Simulation summary

r²SCAN+rVV10 predicts that orthorhombic Y2CuGe3 (Fmmm, No. 69) has a theoretical energy band gap of 0.00 eV.
In experiments on Ca(IO3)2·H2O (P21/c), the refractive index is 1.7985 (brueggenite, at 589 nm). r²SCAN0, of the electrons alone, at long wavelengths predicts that Ca(IO3)2·H2O (P21/c) has a birefringence magnitude of 0.054 and an index of refraction of 1.738.
DFT (r2SCAN) gives the (01-12) surface of Ba3SrRe2O9 (P-3m1) an IP of 2.52 eV.
r²SCAN+U predicts that triclinic Na5Ca3Sb2O10 (P1, No. 1) has an ε_inf of 3.46, a min ω_opt(Γ) of 88 cm⁻¹, a wavenumber of the highest vibrational mode at the Brillouin zone center with TO–LO splitting of 626 cm⁻¹, a lowest polar transverse optical phonon frequency ωTO of 88 cm⁻¹ and a Δn(0) of 1.019.